First-principles data

DD-r2SCANH run on orthorhombic AgBi₃O₄Br₂ [Amm2, #38] finished: calculated widest gap near the Fermi level = 3.529 eV, calculated gap between filled and empty levels = 3.529 eV